Relaxed structures from a DFT study of interstitial Be at the As core of the 30° Shockley partial in BAs (F-43m)

They can include metastable forms and reference structures, such as a clean host or a free molecule. Learned potentials proposed many of the starting structures, and made any amorphous part.

The defect in the dipole's cell (As288B288Be, charge +2), relaxed in r2SCAN:
577
Lattice="18.0959 -16.6167 0.8433 17.1672 16.6167 -0.6945 0 0 13.5337" pbc="T T T"
As 10.554 7.951 -0.267
As 22.313 7.931 -0.15
B 12.529 8.636 -0.169
B 24.252 8.633 -0.214
B 14.581 3.107 -0.058
As 14.528 5.179 -0.114
As 20.396 5.174 -0.094
B 16.484 5.865 -0.092
B 22.335 5.87 -0.139
As 16.462 7.937 -0.105
B 18.418 8.624 -0.101
As 12.545 10.72 -0.148
As 18.419 10.695 -0.078
B 14.523 11.399 -0.085
B 20.369 11.386 -0.101
As 18.51 2.412 -0.021
B 20.445 3.107 -0.047
As 14.569 13.474 -0.017
As 20.394 13.456 -0.043
B 16.543 14.17 0.007
As 10.91 -0.381 0.149
As 16.666 -0.351 0.087
B 12.803 0.337 0.075
B 18.596 0.341 0.066
B 22.657 -2.409 0.223
B 10.942 -2.465 0.253
As 24.711 -5.854 0.379
B 9.044 -5.296 0.4
As 9.056 -3.277 0.389
As 26.688 -3.019 0.421
As 7.087 -5.941 0.488
B 26.684 -5.131 0.471
B 5.165 -2.466 0.601
As 5.22 -0.364 0.739
B 28.708 -2.376 0.773
B 3.338 0.357 0.827
As 34.77 -0.353 0.971
B 32.855 0.354 1.017
As 3.542 2.44 1.007
B 5.548 3.116 1.081
As 28.854 -0.297 1.155
As 5.593 5.194 1.156
B 29.113 3.182 1.295
As 29.14 5.23 1.321
B 7.58 5.856 1.319
B 25.25 5.9 1.442
As 25.24 7.946 1.441
B 9.567 8.661 1.39
As 9.65 2.371 1.497
As 27.181 2.518 1.486
As 11.565 5.173 1.495
As 23.319 5.186 1.538
As 13.516 7.946 1.54
As 21.435 2.417 1.644
B 11.611 3.094 1.563
B 23.36 3.121 1.582
As 17.469 5.173 1.609
B 13.531 5.867 1.558
B 19.417 5.862 1.598
As 19.391 7.929 1.586
B 15.483 8.63 1.582
B 21.34 8.617 1.553
As 15.492 10.705 1.608
As 21.327 10.679 1.569
B 17.457 11.395 1.625
As 8.093 -0.547 1.74
B 21.534 0.346 1.728
As 15.578 2.414 1.66
B 17.522 3.104 1.659
As 17.492 13.469 1.687
B 19.449 14.167 1.673
B 17.747 -13.472 1.844
As 13.753 -0.357 1.801
As 19.602 -0.35 1.76
As 25.398 -0.298 1.752
B 9.908 0.318 1.805
B 15.683 0.344 1.769
As 15.79 -14.172 1.854
As 17.796 -11.401 1.906
B 19.759 -10.711 1.924
As 19.779 -8.636 1.949
B 15.867 -7.944 1.945
As 15.855 -5.877 1.932
B 17.8 -5.183 1.922
As 11.925 -3.14 1.941
As 17.756 -3.114 1.872
B 13.848 -2.428 1.885
B 19.7 -2.421 1.869
B 13.914 -10.7 1.958
As 13.923 -8.638 1.975
B 21.744 -7.95 1.991
As 21.738 -5.871 1.973
B 11.95 -5.205 1.994
B 23.701 -5.174 2.035
As 23.668 -3.094 1.965
B 25.621 -2.36 2.021
As 25.695 -8.66 2.139
B 10.02 -7.987 2.081
As 10.024 -5.939 2.072
B 8.054 -2.557 2.055
As 27.678 -5.855 2.207
B 6.097 -5.238 2.184
As 6.121 -3.193 2.239
B 27.167 0.566 2.173
B 29.664 -5.193 2.376
As 29.705 -3.113 2.45
B 6.344 0.323 2.407
B 31.709 -2.44 2.526
As 2.378 -0.356 2.5
B 0.461 0.353 2.55
As 31.903 -0.355 2.695
B 30.026 0.348 2.775
As 6.553 2.392 2.766
As 30.08 2.451 2.927
B 28.168 5.912 3.036
B 8.576 3.03 3.091
B 26.207 3.279 3.138
As 8.578 5.141 3.057
As 26.208 5.281 3.13
As 10.554 7.953 3.117
B 10.555 5.854 3.151
B 22.342 5.861 3.243
As 22.31 7.922 3.232
B 12.528 8.638 3.217
B 24.264 8.585 3.172
As 12.542 10.723 3.239
As 12.623 2.406 3.304
As 24.325 2.452 3.277
B 14.578 3.104 3.328
B 20.452 3.103 3.335
As 14.525 5.177 3.27
As 20.4 5.171 3.288
B 16.483 5.865 3.292
As 16.462 7.937 3.278
B 18.42 8.624 3.282
As 18.423 10.696 3.306
B 14.519 11.4 3.302
B 20.381 11.39 3.28
As 20.403 13.461 3.336
B 18.618 0.342 3.445
B 24.362 0.363 3.391
As 18.516 2.412 3.361
As 14.562 13.476 3.373
B 16.536 14.17 3.397
As 18.698 -14.173 3.525
B 20.674 -13.475 3.549
As 16.686 -0.35 3.466
As 22.477 -0.34 3.458
B 12.752 0.338 3.48
B 14.847 -13.465 3.574
As 14.881 -11.397 3.628
As 20.731 -11.402 3.616
B 16.83 -10.706 3.609
As 16.844 -8.636 3.632
B 18.797 -7.946 3.636
As 18.786 -5.875 3.623
B 14.879 -5.186 3.625
B 20.74 -5.185 3.645
As 14.836 -3.119 3.577
As 20.697 -3.114 3.588
B 10.958 -2.446 3.641
B 16.77 -2.421 3.552
B 22.643 -2.409 3.61
As 10.818 -0.382 3.551
B 22.708 -10.723 3.679
As 11.012 -8.662 3.739
As 22.733 -8.639 3.7
B 12.948 -7.953 3.681
As 12.944 -5.892 3.664
As 9.037 -3.131 3.745
B 24.707 -7.952 3.796
As 7.057 -5.981 3.824
As 24.713 -5.855 3.762
B 9.028 -5.234 3.787
As 26.702 -3.033 3.798
B 26.689 -5.139 3.851
B 5.191 -2.466 3.962
B 27.229 0.561 3.997
B 28.736 -2.393 4.135
As 5.334 -0.38 4.093
B 3.405 0.347 4.181
As 34.746 -0.353 4.38
As 28.987 -0.321 4.415
B 32.825 0.352 4.431
As 3.555 2.433 4.382
B 5.555 3.105 4.454
As 5.598 5.189 4.535
B 29.133 3.189 4.645
As 27.214 2.509 4.717
As 29.147 5.232 4.696
B 7.582 5.854 4.701
B 9.566 8.662 4.775
As 9.62 2.357 4.887
B 11.598 3.082 4.949
As 11.558 5.166 4.88
As 23.316 5.186 4.933
B 13.528 5.862 4.941
B 25.249 5.898 4.856
As 13.515 7.941 4.922
As 25.239 7.943 4.854
B 21.344 8.611 4.939
As 25.525 -0.283 5.012
As 15.582 2.415 5.041
As 21.43 2.417 5.038
B 17.526 3.105 5.04
B 23.354 3.122 4.974
As 17.471 5.175 4.992
B 19.42 5.862 4.98
As 19.391 7.93 4.969
B 15.483 8.627 4.965
As 15.493 10.702 4.99
As 21.32 10.672 4.959
B 17.458 11.393 5.007
B 15.696 0.345 5.139
B 21.515 0.346 5.137
As 17.497 13.467 5.067
B 19.457 14.166 5.056
As 15.783 -14.173 5.246
B 17.743 -13.472 5.234
As 13.773 -0.354 5.167
As 19.591 -0.35 5.163
B 9.803 0.298 5.243
As 17.795 -11.4 5.292
B 13.918 -10.697 5.337
B 19.757 -10.709 5.309
As 19.779 -8.634 5.333
B 15.869 -7.943 5.329
As 15.857 -5.877 5.318
B 17.801 -5.183 5.307
As 11.936 -3.135 5.324
As 17.755 -3.114 5.258
As 23.681 -3.083 5.343
B 13.858 -2.425 5.263
B 19.698 -2.421 5.257
As 13.926 -8.637 5.359
B 21.745 -7.947 5.376
As 10.078 -5.973 5.445
As 21.742 -5.867 5.356
B 11.982 -5.195 5.367
B 23.708 -5.167 5.416
B 25.646 -2.347 5.385
As 25.695 -8.661 5.522
B 10.021 -8.016 5.451
Be 8.048 -4.636 5.53
B 8.044 -2.561 5.547
As 27.674 -5.853 5.594
B 6.103 -5.257 5.605
As 6.061 -3.171 5.652
B 29.658 -5.187 5.765
As 29.692 -3.103 5.845
B 31.689 -2.433 5.918
As 8.033 -0.547 5.921
As 2.41 -0.357 5.863
B 6.224 0.329 5.85
B 0.492 0.353 5.915
As 31.805 -0.342 6.11
B 29.855 0.382 6.198
As 6.529 2.399 6.162
As 30.031 2.463 6.318
As 8.573 5.142 6.443
B 28.174 5.9 6.417
B 8.568 3.034 6.481
B 26.269 3.109 6.51
As 26.243 5.19 6.51
B 10.553 5.853 6.535
As 10.553 7.951 6.5
B 22.336 5.865 6.63
As 22.309 7.925 6.623
B 12.529 8.635 6.598
B 24.258 8.604 6.553
As 12.545 10.719 6.619
B 24.513 0.376 6.739
As 12.633 2.408 6.684
As 18.51 2.412 6.747
As 24.348 2.435 6.654
B 14.583 3.107 6.71
B 20.445 3.106 6.72
As 14.528 5.179 6.653
As 20.396 5.173 6.674
B 16.485 5.865 6.675
As 16.463 7.937 6.662
B 18.42 8.623 6.667
As 18.42 10.694 6.689
B 14.522 11.399 6.681
B 20.376 11.387 6.676
As 14.569 13.474 6.749
As 20.387 13.457 6.729
As 22.56 -0.34 6.819
B 12.809 0.339 6.843
B 18.597 0.341 6.834
B 16.543 14.17 6.774
As 18.709 -14.173 6.904
B 20.683 -13.477 6.927
B 16.765 -2.421 6.937
As 10.913 -0.373 6.919
As 16.668 -0.351 6.854
B 14.824 -13.471 6.962
As 14.872 -11.4 7.013
As 20.735 -11.403 6.997
B 16.825 -10.708 6.993
As 16.843 -8.637 7.016
B 18.797 -7.945 7.02
As 18.789 -5.873 7.007
B 14.874 -5.187 7.009
B 20.744 -5.182 7.028
As 14.831 -3.118 6.965
As 20.704 -3.109 6.969
B 10.975 -2.456 7.019
B 22.657 -2.409 6.99
B 22.711 -10.726 7.06
As 11.006 -8.662 7.133
As 22.734 -8.64 7.082
B 12.945 -7.956 7.062
As 12.939 -5.893 7.06
As 24.711 -5.854 7.146
B 24.707 -7.952 7.179
B 9.055 -5.298 7.173
B 26.683 -5.131 7.238
As 9.088 -3.241 7.217
As 26.688 -3.019 7.188
As 7.058 -5.974 7.316
B 5.157 -2.459 7.406
B 28.708 -2.376 7.54
As 5.218 -0.36 7.515
B 3.334 0.357 7.596
As 34.77 -0.353 7.738
B 32.855 0.354 7.784
As 3.542 2.44 7.775
B 5.549 3.112 7.85
As 28.854 -0.297 7.922
As 5.594 5.192 7.923
B 29.113 3.182 8.062
As 29.14 5.229 8.091
B 7.58 5.855 8.086
B 25.25 5.902 8.21
As 25.24 7.948 8.225
B 9.567 8.661 8.156
As 9.65 2.372 8.266
As 27.181 2.518 8.254
B 11.612 3.094 8.331
B 23.36 3.121 8.349
As 11.566 5.173 8.262
As 23.32 5.187 8.309
B 13.531 5.867 8.325
As 13.516 7.945 8.306
B 15.483 8.63 8.35
B 21.34 8.617 8.327
As 21.328 10.679 8.349
As 15.578 2.414 8.428
As 21.435 2.417 8.412
B 17.522 3.104 8.426
As 17.47 5.174 8.377
B 19.417 5.862 8.366
As 19.392 7.929 8.355
As 15.492 10.705 8.374
B 17.456 11.395 8.393
B 19.448 14.167 8.45
As 8.094 -0.549 8.529
As 19.603 -0.35 8.527
As 25.398 -0.298 8.519
B 15.684 0.344 8.537
B 21.534 0.346 8.495
As 17.492 13.469 8.455
As 15.79 -14.172 8.621
B 17.747 -13.472 8.612
As 17.757 -3.113 8.64
B 19.7 -2.421 8.637
As 13.754 -0.357 8.571
B 9.909 0.319 8.578
As 17.796 -11.401 8.673
B 13.914 -10.7 8.724
B 19.759 -10.711 8.691
As 13.923 -8.638 8.744
As 19.779 -8.636 8.716
B 15.867 -7.944 8.712
As 15.855 -5.877 8.701
As 21.738 -5.871 8.74
B 17.8 -5.183 8.689
As 11.927 -3.14 8.724
As 23.668 -3.094 8.732
B 13.849 -2.427 8.653
B 10.02 -7.987 8.841
B 21.744 -7.95 8.758
B 11.949 -5.206 8.753
B 23.701 -5.174 8.802
B 25.621 -2.36 8.788
As 25.695 -8.66 8.905
As 10.024 -5.939 8.864
B 8.053 -2.555 8.872
B 27.167 0.567 8.94
As 27.678 -5.855 8.974
B 6.097 -5.238 9.011
As 6.119 -3.193 9.033
B 29.664 -5.193 9.142
As 29.705 -3.113 9.216
B 6.342 0.324 9.184
B 31.708 -2.44 9.293
As 2.377 -0.356 9.271
B 0.46 0.353 9.318
As 31.903 -0.354 9.462
B 30.026 0.348 9.542
As 6.554 2.393 9.536
As 30.08 2.452 9.695
As 8.579 5.142 9.824
B 28.166 5.92 9.801
B 8.578 3.031 9.861
B 26.207 3.282 9.905
As 26.207 5.285 9.9
B 10.555 5.855 9.918
As 10.554 7.953 9.884
B 24.26 8.623 9.94
As 24.325 2.453 10.045
As 14.525 5.177 10.037
B 22.342 5.869 10.012
As 16.462 7.937 10.045
As 22.317 7.93 10.005
B 12.529 8.638 9.983
As 12.542 10.723 10.006
As 12.623 2.406 10.072
As 18.516 2.412 10.129
B 14.576 3.104 10.095
B 20.452 3.105 10.102
As 20.401 5.173 10.057
B 16.482 5.865 10.059
B 18.418 8.625 10.05
As 18.421 10.696 10.073
B 14.519 11.401 10.069
B 20.374 11.389 10.058
As 14.561 13.476 10.14
As 20.408 13.461 10.109
As 16.685 -0.35 10.234
As 22.477 -0.339 10.226
B 12.746 0.337 10.248
B 18.617 0.342 10.212
B 24.362 0.364 10.158
B 16.535 14.17 10.164
As 18.698 -14.173 10.292
B 14.847 -13.464 10.341
B 20.674 -13.474 10.317
As 14.833 -3.12 10.347
B 16.768 -2.421 10.319
As 10.814 -0.388 10.325
As 14.88 -11.396 10.396
As 20.731 -11.401 10.383
B 16.829 -10.706 10.376
B 22.708 -10.723 10.445
As 16.843 -8.636 10.4
B 12.945 -7.951 10.446
B 18.796 -7.946 10.403
As 12.933 -5.891 10.439
As 18.785 -5.875 10.391
B 14.871 -5.187 10.391
B 20.74 -5.185 10.412
As 20.696 -3.114 10.355
B 10.928 -2.453 10.412
B 22.643 -2.409 10.377
As 11.006 -8.652 10.513
As 22.733 -8.639 10.466
As 24.713 -5.855 10.528
B 24.707 -7.952 10.563
B 9.019 -5.234 10.56
B 26.689 -5.138 10.618
As 9.018 -3.168 10.568
As 26.703 -3.033 10.565
As 7.086 -5.938 10.66
B 5.194 -2.469 10.766
B 27.228 0.563 10.764
B 28.736 -2.393 10.902
As 5.334 -0.384 10.871
B 3.408 0.348 10.95
As 34.745 -0.353 11.148
As 3.555 2.434 11.149
As 28.986 -0.32 11.182
B 32.824 0.353 11.198
B 5.554 3.109 11.223
As 5.598 5.191 11.301
B 29.132 3.192 11.412
As 27.213 2.511 11.484
As 29.145 5.238 11.463
B 7.582 5.855 11.468
B 9.566 8.663 11.542
As 11.559 5.168 11.647
B 25.247 5.91 11.622
As 25.238 7.956 11.62
As 9.623 2.361 11.655
B 11.598 3.085 11.716
B 23.354 3.125 11.74
As 23.317 5.19 11.699
B 13.528 5.863 11.708
B 19.417 5.862 11.747
As 13.515 7.942 11.689
As 19.392 7.929 11.736
B 15.482 8.628 11.732
B 21.337 8.617 11.706
As 21.331 10.678 11.727
As 25.525 -0.283 11.778
As 15.581 2.414 11.808
As 21.43 2.418 11.804
B 17.524 3.104 11.807
As 17.47 5.174 11.758
As 15.493 10.702 11.757
B 17.456 11.393 11.774
As 17.497 13.467 11.834
B 19.456 14.166 11.823
As 13.77 -0.358 11.933
As 19.591 -0.35 11.93
B 15.693 0.343 11.906
B 21.515 0.346 11.904
As 15.783 -14.172 12.012
B 17.742 -13.471 12.001
As 17.754 -3.114 12.025
B 13.846 -2.429 12.03
B 19.697 -2.421 12.024
B 9.798 0.306 12.013
As 17.794 -11.4 12.059
B 13.917 -10.695 12.104
B 19.757 -10.709 12.076
As 13.923 -8.635 12.126
As 19.779 -8.634 12.1
B 15.866 -7.942 12.096
B 21.745 -7.946 12.142
As 15.851 -5.876 12.085
As 21.742 -5.867 12.123
B 11.948 -5.208 12.135
B 17.797 -5.184 12.073
As 11.923 -3.142 12.093
As 23.682 -3.083 12.11
B 10.02 -7.983 12.218
As 10.021 -5.936 12.216
B 23.708 -5.167 12.183
B 25.647 -2.347 12.152
As 25.695 -8.66 12.289
B 8.037 -2.556 12.316
As 27.675 -5.853 12.361
B 6.102 -5.255 12.369
As 6.111 -3.207 12.418
B 29.658 -5.187 12.532
As 29.692 -3.102 12.612
As 2.409 -0.357 12.63
B 6.231 0.341 12.619
B 31.689 -2.433 12.685
As 8.033 -0.55 12.674
B 0.492 0.354 12.682
As 31.804 -0.341 12.877
As 6.527 2.404 12.929
B 29.854 0.382 12.964
As 30.031 2.464 13.084
B 8.567 3.037 13.247
As 8.574 5.143 13.21
B 28.172 5.907 13.185
B 26.268 3.111 13.277
As 26.242 5.194 13.273
B 10.553 5.854 13.302
As 24.348 2.436 13.419
B 24.513 0.377 13.505
As 12.632 2.407 13.45
As 22.56 -0.34 13.586
As 18.709 -14.173 13.671
B 14.823 -13.47 13.728
B 20.682 -13.476 13.694
As 14.827 -3.119 13.729
As 20.703 -3.109 13.736
B 16.762 -2.422 13.703
As 14.872 -11.399 13.78
As 20.735 -11.402 13.763
B 16.825 -10.708 13.76
B 22.711 -10.725 13.827
As 16.842 -8.636 13.782
As 22.734 -8.64 13.849
B 12.942 -7.954 13.831
B 18.797 -7.945 13.787
As 12.927 -5.891 13.82
As 18.787 -5.873 13.773
B 14.866 -5.187 13.777
B 20.743 -5.182 13.794
As 11 -8.653 13.893
B 24.707 -7.952 13.946
